With r2SCAN+U+rVV10 shifted to the HSE06 gap, we obtain for TiBrCl2 (Amm2) a refractive index in the long-wavelength limit of 1.99, an optical permittivity ε_opt of 3.97, a real part of the complex refractive index at 589 nm of 2.08, a long-wavelength birefringence of 0.203, a refractive-index anisotropy at 589 nm of 0.250 and a photon energy hν at the 1 per micron onset of direct absorption of 3.71 eV. Calculations on PbCuO2Cl (Cmcm) with r2SCAN shifted to the HSE06 gap yield a refractive index in the long-wavelength limit of 2.45, an optical permittivity ε_opt of 6.01, a real part of the complex refractive index at 589 nm of 3.02, a long-wavelength birefringence of 0.619, a refractive-index anisotropy at 589 nm of 1.301 and a photon energy hν at the 1 per micron onset of direct absorption of 2.03 eV. With r2SCAN shifted to the HSE06 gap, we obtain for Cs3VF8 (P6_3mc) a refractive index in the long-wavelength limit of 1.63, an optical permittivity ε_opt of 2.67, a real part of the complex refractive index at 589 nm of 1.08, a long-wavelength birefringence of 0.086, a refractive-index anisotropy at 589 nm of 1.467 and a photon energy hν at the 1 per micron onset of direct absorption of 1.76 eV. Calculations on RbLi2InBr6 (R-3) with r2SCAN+rVV10 shifted to the HSE06 gap yield a refractive index in the long-wavelength limit of 1.76, an optical permittivity ε_opt of 3.10, a real part of the complex refractive index at 589 nm of 1.80, a long-wavelength birefringence of 0.021, a refractive-index anisotropy at 589 nm of 0.027 and a reciprocal dispersive power of 26. Calculations on RbAg2VCl8 (P-1) with r2SCAN+rVV10 shifted to the HSE06 gap yield a refractive index in the long-wavelength limit of 3.56, an optical permittivity ε_opt of 12.7, a real part of the complex refractive index at 589 nm of 1.84, a long-wavelength birefringence of 2.761, a refractive-index anisotropy at 589 nm of 1.546 and a photon energy hν at the 1 per micron onset of direct absorption of 0.71 eV. Calculations on C18H22Br4Hg2S2 (P-1) with r2SCAN+rVV10 shifted to the HSE06 gap yield a refractive index in the long-wavelength limit of 1.88, an optical permittivity ε_opt of 3.55, a real part of the complex refractive index at 589 nm of 1.94, a long-wavelength birefringence of 0.220, a refractive-index anisotropy at 589 nm of 0.247 and a reciprocal dispersive power of 20. Calculations on pyrochlore Y2Ge2O7 (Fd-3m) with r2SCAN shifted to the HSE06 gap yield a refractive index in the long-wavelength limit of 1.95, an optical permittivity ε_opt of 3.80, a real part of the complex refractive index at 589 nm of 1.98, a reciprocal dispersive power of 50, a photon energy hν at the 1 per micron onset of direct absorption of 5.60 eV and a calculated E_onset − E_g of 0.41 eV. Measurements on Y2Ge2O7 (P41212) find a refractive index of 1.84. Calculations on K2Cr2SiSe6 (C2/m) with r2SCAN+rVV10 shifted to the HSE06 gap yield a refractive index in the long-wavelength limit of 2.65, an optical permittivity ε_opt of 7.05, a real part of the complex refractive index at 589 nm of 3.10, a long-wavelength birefringence of 0.362, a refractive-index anisotropy at 589 nm of 0.721 and a photon energy hν at the 1 per micron onset of direct absorption of 2.25 eV. Calculations on BaCaMnS3 (Pnma) with r2SCAN shifted to the HSE06 gap yield a refractive index in the long-wavelength limit of 2.26, an optical permittivity ε_opt of 5.09, a real part of the complex refractive index at 589 nm of 2.37, a long-wavelength birefringence of 0.010, a refractive-index anisotropy at 589 nm of 0.020 and a photon energy hν at the 1 per micron onset of direct absorption of 3.19 eV. With r2SCAN+rVV10 shifted to the HSE06 gap, we obtain for C16H10HgN4O2 (P-1) a refractive index in the long-wavelength limit of 2.00, an optical permittivity ε_opt of 3.99, a real part of the complex refractive index at 589 nm of 2.14, a long-wavelength birefringence of 0.738, a refractive-index anisotropy at 589 nm of 0.939 and a photon energy hν at the 1 per micron onset of direct absorption of 2.70 eV. Calculations on olivine FePO4 (Pnma) with r2SCAN+U shifted to the HSE06 gap yield a refractive index in the long-wavelength limit of 1.85, an optical permittivity ε_opt of 3.43, a real part of the complex refractive index at 589 nm of 1.91, a long-wavelength birefringence of 0.060, a refractive-index anisotropy at 589 nm of 0.069 and a reciprocal dispersive power of 19. In the lab, FePO4 (Pnma) shows a refractive index of 1.86 (heterosite, at 589 nm, least principal value, natural mineral, may contain Mn). With r2SCAN shifted to the HSE06 gap, we obtain for ScF3 (P6/mmm) a refractive index in the long-wavelength limit of 1.39, an optical permittivity ε_opt of 1.92, a real part of the complex refractive index at 589 nm of 1.39, a long-wavelength birefringence of 0.001, a refractive-index anisotropy at 589 nm of 0.001 and a reciprocal dispersive power of 75. Experiment gives ScF3 (Pm-3m) a refractive index of 1.401 (at 589 nm). Calculations on La2CrTaN5 (P21) with r2SCAN shifted to the HSE06 gap yield a refractive index in the long-wavelength limit of 3.11, an optical permittivity ε_opt of 9.70, a real part of the complex refractive index at 589 nm of 3.28, a long-wavelength birefringence of 0.361, a refractive-index anisotropy at 589 nm of 0.718 and a photon energy hν at the 1 per micron onset of direct absorption of 1.36 eV. Calculations on ZnFe(CO3)2 (P-1) with r2SCAN+U shifted to the HSE06 gap yield a refractive index in the long-wavelength limit of 1.80, an optical permittivity ε_opt of 3.24, a real part of the complex refractive index at 589 nm of 1.83, a long-wavelength birefringence of 0.228, a refractive-index anisotropy at 589 nm of 0.244 and a reciprocal dispersive power of 45. With r2SCAN shifted to the HSE06 gap, we obtain for Ru2O2F3 (C2/c) a refractive index in the long-wavelength limit of 3.80, an optical permittivity ε_opt of 14.4, a real part of the complex refractive index at 589 nm of 2.88, a long-wavelength birefringence of 1.099, a refractive-index anisotropy at 589 nm of 0.314 and a photon energy hν at the 1 per micron onset of direct absorption of 1.18 eV. Calculations on LaPS4 (P2_1/c) with r2SCAN+rVV10 shifted to the HSE06 gap yield a refractive index in the long-wavelength limit of 2.26, an optical permittivity ε_opt of 5.10, a real part of the complex refractive index at 589 nm of 2.36, a long-wavelength birefringence of 0.116, a refractive-index anisotropy at 589 nm of 0.136 and a reciprocal dispersive power of 18. With r2SCAN+rVV10 shifted to the HSE06 gap, we obtain for Tl2(SeH)Cl (P2_1/m) a refractive index in the long-wavelength limit of 2.49, an optical permittivity ε_opt of 6.20, a real part of the complex refractive index at 589 nm of 2.82, a long-wavelength birefringence of 0.189, a refractive-index anisotropy at 589 nm of 0.363 and a photon energy hν at the 1 per micron onset of direct absorption of 2.18 eV. Calculations on KLiCuF6 (C2/m) with r2SCAN shifted to the HSE06 gap yield a refractive index in the long-wavelength limit of 2.66, an optical permittivity ε_opt of 7.07, a real part of the complex refractive index at 589 nm of 1.44, a long-wavelength birefringence of 1.176, a refractive-index anisotropy at 589 nm of 1.625 and a photon energy hν at the 1 per micron onset of direct absorption of 1.06 eV. With r2SCAN+rVV10 shifted to the HSE06 gap, we obtain for Fr2NaLaBr6 (Fm-3m) a refractive index in the long-wavelength limit of 1.75, an optical permittivity ε_opt of 3.08, a real part of the complex refractive index at 589 nm of 1.79, a reciprocal dispersive power of 34, a photon energy hν at the 1 per micron onset of direct absorption of 5.54 eV and a calculated E_onset − E_g of 0.08 eV. With r2SCAN+rVV10 shifted to the HSE06 gap, we obtain for K3Re2NCl10 (I4/mmm) a refractive index in the long-wavelength limit of 1.98, an optical permittivity ε_opt of 3.94, a real part of the complex refractive index at 589 nm of 2.12, a long-wavelength birefringence of 0.196, a refractive-index anisotropy at 589 nm of 0.274 and a photon energy hν at the 1 per micron onset of direct absorption of 2.43 eV. With r2SCAN+U shifted to the HSE06 gap, we obtain for Ac2ZnCoO6 (R-3) a refractive index in the long-wavelength limit of 2.51, an optical permittivity ε_opt of 6.31, a real part of the complex refractive index at 589 nm of 2.78, a long-wavelength birefringence of 0.007, a refractive-index anisotropy at 589 nm of 0.017 and a photon energy hν at the 1 per micron onset of direct absorption of 2.76 eV. Calculations on C17H19NO2 (P2_1) with r2SCAN+rVV10 shifted to the HSE06 gap yield a refractive index in the long-wavelength limit of 1.78, an optical permittivity ε_opt of 3.15, a real part of the complex refractive index at 589 nm of 1.83, a long-wavelength birefringence of 0.198, a refractive-index anisotropy at 589 nm of 0.245 and a reciprocal dispersive power of 18. With r2SCAN+rVV10 shifted to the HSE06 gap, we obtain for CsAgUTe3 (Cmcm) a refractive index in the long-wavelength limit of 2.63, an optical permittivity ε_opt of 6.94, a real part of the complex refractive index at 589 nm of 2.67, a long-wavelength birefringence of 0.353, a refractive-index anisotropy at 589 nm of 0.215 and a photon energy hν at the 1 per micron onset of direct absorption of 1.89 eV. With r2SCAN shifted to the HSE06 gap, we obtain for Na2SnSiO4(CO3) (P2_1/m) a refractive index in the long-wavelength limit of 1.58, an optical permittivity ε_opt of 2.49, a real part of the complex refractive index at 589 nm of 1.59, a long-wavelength birefringence of 0.072, a refractive-index anisotropy at 589 nm of 0.075 and a reciprocal dispersive power of 57.